Relaxed structures from a DFT study of Ga on In's site at the P core of the 90° Shockley partial in InP (F-43m)

They can include metastable forms and reference structures, such as a clean host or a free molecule. Learned potentials proposed many of the starting structures, and made any amorphous part.

The defect in the dipole's cell (GaIn287P288, charge -2), relaxed in r2SCAN:
576
Lattice="20.4103 -20.5032 0.021 22.9027 20.5032 -0.0398 0 0 16.707" pbc="T T T"
P 21.218 -17.528 0.031
In 23.611 -16.668 0.025
P 16.276 -14.105 0.032
P 23.506 -14.109 0.011
In 18.691 -13.249 0.025
P 11.419 -10.687 0.038
P 18.674 -10.683 0.013
In 13.841 -9.811 0.014
In 21.088 -9.827 0.004
In 8.951 -6.376 0.028
P 8.854 -3.82 0.028
In 3.96 -2.987 0.024
P 39.664 -0.437 -0.005
In 1.12 0.419 0.026
In 8.192 0.4 0.043
P 36.863 2.925 0.023
In 39.267 3.826 0.01
In 17.38 3.907 -0.015
P 31.889 6.34 0.035
P 17.441 6.45 -0.007
P 24.602 6.414 -0.016
In 27.03 7.248 -0.007
In 34.318 7.222 0.023
In 19.831 7.295 -0.015
P 19.835 9.844 -0.004
P 27.056 9.813 -0.004
In 15.038 10.65 0.018
In 22.233 10.698 -0.011
In 29.476 10.671 0.014
P 29.441 13.236 -0.003
P 22.176 13.252 -0.007
In 17.352 14.105 0.013
In 24.581 14.101 -0.01
P 24.452 16.655 -0.017
In 19.586 17.522 0.003
P 37.625 -3.854 0.056
In 32.96 -3.061 0.108
P 3.547 -0.447 0.084
In 37.186 0.339 0.077
In 31.89 3.749 0.087
P 14.987 13.19 0.068
In 14.544 0.597 0.192
P 33.665 -0.72 0.528
In 12.058 0.595 1.466
P 12.754 -3.725 1.934
P 31.839 -7.329 2.044
In 12.671 -6.305 2.038
In 29.595 -3.045 2.001
P 29.986 -0.514 1.99
P 22.949 -0.429 2.039
In 25.4 0.432 1.963
P 11.429 3.038 2.015
P 25.717 2.982 2.042
In 28.188 3.784 2.038
In 6.758 3.893 2.039
In 13.789 3.946 2.042
In 9.07 7.285 2.024
P 17.619 -17.518 2.128
In 20.022 -16.662 2.121
P 19.913 -14.102 2.109
P 27.087 -14.062 2.066
In 15.024 -13.284 2.123
In 22.316 -13.25 2.1
P 15.037 -10.696 2.107
P 22.281 -10.691 2.09
P 29.452 -10.678 2.062
In 31.858 -9.865 2.062
In 10.217 -9.778 2.127
In 17.461 -9.83 2.103
In 24.679 -9.829 2.084
P 17.519 -7.26 2.101
P 24.708 -7.276 2.076
P 10.231 -7.187 2.114
In 19.946 -6.405 2.086
In 27.109 -6.432 2.067
P 27.2 -3.881 2.051
P 5.223 -3.823 2.124
P 20.113 -3.845 2.082
In 22.546 -2.971 2.05
In 15.28 -2.93 2.057
In 36.456 -2.88 2.139
P 15.904 -0.442 2.111
In 4.792 0.425 2.149
In 18.275 0.428 2.095
In 40.859 0.427 2.073
P 4.396 2.973 2.087
P 18.508 2.985 2.072
In 35.576 3.65 2.139
In 20.901 3.859 2.069
P 35.515 6.28 2.099
P 21.004 6.417 2.074
P 28.253 6.363 2.068
P 13.842 6.479 2.072
In 30.689 7.214 2.129
In 16.245 7.277 2.081
In 23.407 7.28 2.073
P 16.241 9.82 2.099
P 23.434 9.839 2.08
P 30.708 9.803 2.101
In 18.627 10.689 2.083
In 25.848 10.691 2.082
P 18.568 13.237 2.087
P 25.809 13.253 2.082
In 20.957 14.098 2.081
In 28.226 14.119 2.088
P 20.825 16.646 2.074
In 23.211 17.507 2.07
P 22.867 20.055 2.067
In 34.211 -6.437 2.182
P 34.116 -3.91 2.245
In 7.645 -2.922 2.154
P 36.025 -0.395 2.192
P 33.055 2.83 2.208
P 7.247 -0.381 2.262
In 32.398 0.309 2.423
P 12.321 -0.423 3.855
In 28.819 0.41 4.02
In 30.66 -6.575 4.146
P 30.637 -4.059 4.09
In 26.088 -2.99 4.14
In 11.645 -2.889 4.093
P 26.426 -0.445 4.118
In 37.411 0.411 4.089
P 14.925 2.975 4.114
P 22.09 2.988 4.148
P 7.88 3.103 4.149
In 10.27 3.941 4.113
In 24.513 3.851 4.132
P 10.261 6.482 4.114
In 27.044 7.264 4.149
P 12.638 9.845 4.15
P 21.229 -17.524 4.21
In 23.626 -16.668 4.2
P 16.296 -14.089 4.206
P 23.51 -14.111 4.188
In 25.903 -13.255 4.173
In 18.708 -13.241 4.196
P 11.421 -10.692 4.208
P 18.682 -10.681 4.187
P 25.855 -10.703 4.169
In 28.253 -9.871 4.155
In 13.833 -9.777 4.184
In 21.093 -9.83 4.179
P 21.137 -7.271 4.172
P 28.249 -7.333 4.153
P 13.861 -7.189 4.159
In 16.31 -6.369 4.184
In 23.542 -6.404 4.162
In 9.03 -6.246 4.204
P 37.682 -3.866 4.178
P 16.435 -3.804 4.186
P 23.681 -3.849 4.153
P 9.067 -3.638 4.211
In 3.934 -2.996 4.203
In 18.905 -2.967 4.163
P 3.552 -0.451 4.193
P 19.357 -0.434 4.221
P 39.83 -0.437 4.224
In 1.143 0.426 4.182
In 14.716 0.401 4.189
In 21.787 0.436 4.152
P 29.365 2.93 4.163
P 36.908 2.963 4.226
In 17.313 3.837 4.151
In 39.305 3.851 4.181
P 31.89 6.313 4.233
P 17.408 6.395 4.166
P 24.618 6.416 4.152
In 34.317 7.215 4.176
In 12.655 7.307 4.155
In 19.802 7.262 4.161
P 19.82 9.818 4.167
P 27.082 9.837 4.163
In 15.043 10.656 4.184
In 22.218 10.683 4.168
In 29.505 10.72 4.177
P 15.012 13.192 4.216
P 22.166 13.237 4.17
P 29.509 13.304 4.169
In 17.381 14.097 4.178
In 24.57 14.09 4.169
P 24.434 16.644 4.164
In 19.642 17.518 4.175
In 31.882 3.712 4.29
In 32.942 -3.108 4.367
In 8.365 0.585 4.391
P 32.284 -0.622 5.011
In 10.851 0.588 5.655
P 30.216 -0.638 5.894
P 29.454 -10.678 6.247
In 27.115 -6.446 6.243
P 20.099 -3.85 6.247
P 27.206 -3.895 6.232
In 29.609 -3.124 6.187
In 22.521 -2.977 6.241
P 36.24 -0.466 6.186
P 22.928 -0.438 6.245
In 25.331 0.46 6.219
P 11.437 3.038 6.176
P 18.486 2.978 6.242
P 25.69 3.002 6.234
In 20.892 3.844 6.232
In 28.139 3.848 6.216
In 13.824 3.867 6.215
P 13.834 6.425 6.226
P 20.999 6.406 6.245
In 9.07 7.28 6.215
In 23.406 7.267 6.239
P 17.629 -17.51 6.318
In 20.035 -16.655 6.305
P 19.915 -14.096 6.289
P 27.087 -14.068 6.275
In 15.073 -13.228 6.289
In 22.32 -13.249 6.279
P 15.053 -10.657 6.271
P 22.282 -10.689 6.27
In 31.856 -9.858 6.267
In 10.218 -9.777 6.291
In 17.477 -9.817 6.273
In 24.681 -9.827 6.254
P 17.526 -7.256 6.26
P 24.71 -7.274 6.251
P 31.847 -7.321 6.264
P 10.231 -7.187 6.289
In 34.239 -6.49 6.329
In 19.949 -6.406 6.258
In 12.671 -6.306 6.271
P 5.201 -3.852 6.281
P 12.744 -3.72 6.274
In 36.523 -3.014 6.271
In 7.612 -2.928 6.277
In 15.252 -2.915 6.298
P 7 -0.438 6.324
In 4.631 0.419 6.318
In 18.118 0.433 6.295
In 40.964 0.45 6.29
P 4.385 2.978 6.276
In 35.673 3.838 6.301
In 6.758 3.884 6.266
P 28.236 6.409 6.251
P 35.559 6.405 6.279
In 30.677 7.243 6.29
In 16.228 7.263 6.252
P 16.233 9.811 6.269
P 23.431 9.826 6.252
P 30.703 9.824 6.271
In 18.626 10.67 6.255
In 25.846 10.672 6.252
P 18.58 13.218 6.258
P 25.801 13.234 6.254
In 20.968 14.091 6.265
In 28.214 14.098 6.251
P 20.841 16.641 6.267
In 23.228 17.511 6.265
P 22.963 20.068 6.28
P 34.189 -3.951 6.405
P 15.658 -0.377 6.412
P 33.248 2.919 6.401
In 33.909 0.428 6.714
P 10.579 -0.44 8.03
In 29.115 0.424 8.106
P 26.619 -0.432 8.22
In 25.901 -13.201 8.349
P 25.876 -10.653 8.344
In 28.28 -9.818 8.333
P 28.305 -7.267 8.333
P 13.893 -7.233 8.337
In 23.545 -6.4 8.339
In 30.707 -6.426 8.346
P 30.78 -3.865 8.338
P 16.484 -3.844 8.346
P 23.694 -3.839 8.329
In 18.93 -2.987 8.346
In 26.104 -2.961 8.306
In 11.271 -2.909 8.266
P 19.353 -0.451 8.335
In 21.753 0.445 8.314
In 37.369 0.388 8.264
P 7.937 2.978 8.331
P 22.07 2.993 8.329
P 29.397 2.965 8.28
P 15.004 3.108 8.325
In 10.296 3.893 8.275
In 17.379 3.907 8.334
In 24.491 3.865 8.32
P 10.257 6.441 8.296
P 17.441 6.45 8.338
P 24.599 6.421 8.337
In 12.656 7.261 8.315
In 19.832 7.293 8.336
In 27.026 7.253 8.346
P 12.643 9.802 8.324
P 19.835 9.843 8.348
P 27.053 9.817 8.35
In 22.235 10.692 8.345
P 29.439 13.24 8.348
In 17.386 14.046 8.35
In 24.587 14.095 8.349
P 21.235 -17.522 8.397
In 23.626 -16.658 8.385
P 16.282 -14.092 8.386
P 23.519 -14.098 8.368
In 18.701 -13.242 8.378
P 11.415 -10.671 8.39
P 18.675 -10.678 8.367
In 13.841 -9.806 8.366
In 21.089 -9.825 8.357
P 21.135 -7.264 8.351
In 8.95 -6.373 8.38
In 16.332 -6.398 8.354
P 37.676 -3.915 8.37
P 8.853 -3.817 8.38
In 3.97 -2.99 8.388
P 39.773 -0.45 8.355
In 1.175 0.43 8.434
In 8.191 0.401 8.398
P 36.89 2.933 8.388
In 31.888 3.756 8.425
In 39.299 3.847 8.367
P 31.887 6.345 8.381
In 34.308 7.244 8.363
In 15.039 10.641 8.361
In 29.474 10.675 8.36
P 14.999 13.185 8.405
P 22.182 13.245 8.355
P 24.462 16.649 8.352
In 19.63 17.495 8.356
P 3.585 -0.447 8.463
In 14.545 0.596 8.543
In 33.193 -3.08 8.573
P 33.936 -0.614 9.197
In 12.059 0.593 9.817
P 35.964 -0.617 10.166
P 12.753 -3.723 10.288
P 29.985 -0.51 10.278
In 25.375 0.444 10.307
P 27.087 -14.062 10.423
P 22.285 -10.687 10.443
P 29.447 -10.683 10.419
In 31.854 -9.886 10.429
In 24.684 -9.824 10.435
P 24.716 -7.27 10.426
P 31.831 -7.349 10.431
In 19.943 -6.406 10.442
In 27.117 -6.426 10.415
In 12.671 -6.303 10.393
P 27.217 -3.871 10.395
P 20.106 -3.845 10.444
In 29.617 -3.053 10.434
In 22.536 -2.969 10.421
In 15.279 -2.929 10.412
P 22.934 -0.427 10.391
P 4.402 2.973 10.448
P 11.429 3.036 10.366
P 18.506 2.987 10.424
P 25.707 2.989 10.394
In 28.175 3.794 10.406
In 6.762 3.894 10.395
In 13.79 3.943 10.392
In 20.899 3.862 10.423
P 35.503 6.306 10.442
P 21.001 6.42 10.43
P 28.247 6.37 10.426
P 13.843 6.476 10.42
In 9.069 7.28 10.378
In 16.247 7.269 10.429
In 23.407 7.279 10.431
P 16.243 9.811 10.444
P 23.434 9.838 10.439
P 30.704 9.815 10.449
In 18.631 10.678 10.442
In 25.849 10.688 10.44
P 25.812 13.25 10.443
In 20.962 14.09 10.444
In 28.229 14.116 10.445
P 20.827 16.643 10.449
In 23.217 17.506 10.436
P 22.855 20.054 10.445
P 17.632 -17.511 10.488
In 20.038 -16.653 10.482
P 19.914 -14.097 10.465
In 15.025 -13.278 10.473
In 22.319 -13.245 10.454
P 15.034 -10.692 10.461
In 10.214 -9.77 10.482
In 17.46 -9.829 10.457
P 17.516 -7.26 10.456
P 10.23 -7.181 10.468
In 34.222 -6.543 10.545
P 5.228 -3.827 10.486
In 36.491 -3.127 10.478
In 7.65 -2.924 10.512
P 15.904 -0.441 10.466
In 4.812 0.428 10.526
In 18.274 0.43 10.451
In 40.853 0.44 10.468
In 35.54 3.698 10.456
In 30.678 7.231 10.47
P 18.573 13.228 10.454
P 7.261 -0.383 10.624
P 33.02 2.861 10.572
P 34.137 -4.015 10.705
In 32.297 0.379 10.893
P 12.322 -0.423 12.209
In 11.646 -2.888 12.448
P 26.411 -0.442 12.448
In 28.809 0.379 12.355
P 23.506 -14.111 12.543
In 25.899 -13.256 12.529
P 18.675 -10.691 12.54
P 25.849 -10.705 12.522
In 28.246 -9.88 12.512
In 13.832 -9.776 12.54
In 21.088 -9.835 12.532
P 21.14 -7.274 12.524
P 28.236 -7.342 12.505
P 13.86 -7.188 12.514
In 30.642 -6.584 12.529
In 16.31 -6.368 12.54
In 23.545 -6.403 12.514
P 16.433 -3.803 12.542
P 23.703 -3.848 12.509
In 18.901 -2.965 12.523
In 26.116 -2.991 12.498
P 39.557 -0.439 12.474
In 14.717 0.401 12.543
In 21.788 0.439 12.513
In 37.06 0.403 12.475
P 29.356 2.904 12.519
P 14.925 2.975 12.467
P 22.087 2.99 12.504
P 36.846 2.96 12.531
P 7.882 3.098 12.504
In 17.313 3.838 12.506
In 39.28 3.826 12.522
In 10.272 3.933 12.467
In 24.51 3.851 12.492
P 17.407 6.396 12.521
P 24.618 6.414 12.509
P 10.26 6.474 12.466
In 34.309 7.223 12.536
In 12.656 7.287 12.509
In 19.8 7.264 12.519
In 27.044 7.262 12.513
P 12.641 9.822 12.507
P 19.818 9.821 12.532
P 27.083 9.835 12.521
In 15.051 10.613 12.543
In 22.217 10.682 12.527
In 29.505 10.719 12.534
P 22.164 13.238 12.535
P 29.511 13.302 12.526
In 17.377 14.072 12.55
In 24.569 14.089 12.528
P 24.432 16.644 12.528
In 19.607 17.523 12.525
P 21.232 -17.525 12.568
In 23.629 -16.667 12.558
P 16.273 -14.111 12.557
In 18.691 -13.255 12.55
P 11.419 -10.687 12.561
In 9.031 -6.247 12.562
P 30.561 -4.059 12.575
P 37.66 -3.88 12.597
P 9.07 -3.64 12.568
In 3.934 -2.997 12.562
P 3.541 -0.453 12.554
P 19.357 -0.432 12.578
In 1.129 0.424 12.555
In 31.844 3.771 12.646
P 31.872 6.352 12.579
P 15.02 13.143 12.587
In 32.895 -3.166 12.785
In 8.374 0.582 12.751
P 32.156 -0.693 13.307
In 10.857 0.586 14.014
P 30.107 -0.812 14.225
Ga 29.582 -3.172 14.511
P 11.44 3.036 14.532
P 19.902 -14.106 14.641
P 27.082 -14.075 14.629
In 22.309 -13.251 14.631
In 15.064 -13.239 14.648
P 15.05 -10.666 14.624
P 22.282 -10.689 14.622
P 29.444 -10.695 14.601
In 31.849 -9.89 14.622
In 17.475 -9.822 14.627
In 24.681 -9.818 14.607
P 31.832 -7.361 14.623
P 17.528 -7.26 14.613
P 24.723 -7.259 14.601
P 10.233 -7.191 14.646
In 19.952 -6.407 14.611
In 27.131 -6.415 14.593
In 12.671 -6.307 14.627
P 5.204 -3.855 14.636
P 20.107 -3.851 14.599
P 27.319 -3.851 14.567
P 12.744 -3.721 14.629
In 22.532 -2.979 14.594
In 7.614 -2.93 14.632
P 36.033 -0.457 14.602
P 22.943 -0.439 14.598
In 40.776 0.42 14.588
In 25.352 0.451 14.58
P 4.386 2.975 14.63
P 18.485 2.98 14.598
P 25.692 2.996 14.59
In 20.892 3.844 14.59
In 28.145 3.825 14.585
In 6.758 3.879 14.619
In 13.827 3.863 14.571
P 13.837 6.418 14.583
P 20.999 6.406 14.602
P 28.24 6.392 14.608
P 35.552 6.387 14.626
In 9.066 7.266 14.567
In 16.231 7.257 14.613
In 23.406 7.264 14.597
P 16.237 9.803 14.638
P 23.432 9.824 14.608
P 30.703 9.826 14.629
In 18.622 10.681 14.62
In 25.846 10.672 14.609
P 18.565 13.233 14.64
P 25.802 13.232 14.609
In 20.951 14.107 14.618
In 28.216 14.094 14.607
P 20.81 16.662 14.62
In 23.201 17.521 14.611
P 22.831 20.07 14.591
P 17.597 -17.52 14.655
In 20.011 -16.669 14.65
In 10.22 -9.783 14.651
In 34.224 -6.538 14.686
In 36.438 -2.989 14.672
In 15.25 -2.913 14.653
P 7.001 -0.441 14.678
In 4.632 0.416 14.671
In 18.119 0.434 14.652
P 33.191 2.956 14.716
In 35.628 3.814 14.66
In 30.673 7.248 14.66
P 34.149 -4.02 14.777
P 15.658 -0.375 14.767
In 33.603 0.439 15.055
P 10.58 -0.442 16.387
P 30.59 -3.916 16.532
In 29.167 0.357 16.476
In 26.145 -2.968 16.642
In 11.271 -2.91 16.621
P 26.642 -0.44 16.581
P 29.412 2.92 16.629
In 10.297 3.892 16.631
In 25.887 -13.216 16.7
P 25.856 -10.671 16.697
In 28.258 -9.848 16.685
P 21.139 -7.265 16.703
P 28.259 -7.306 16.686
P 13.894 -7.238 16.69
In 30.645 -6.457 16.674
In 16.333 -6.4 16.706
In 23.55 -6.399 16.691
P 16.487 -3.845 16.697
P 23.723 -3.84 16.669
In 18.933 -2.987 16.695
P 19.361 -0.452 16.688
In 21.766 0.441 16.669
P 7.939 2.976 16.685
P 22.073 2.99 16.682
P 15.005 3.109 16.684
In 24.496 3.857 16.678
P 10.257 6.438 16.65
In 12.657 7.255 16.671
P 12.647 9.794 16.678
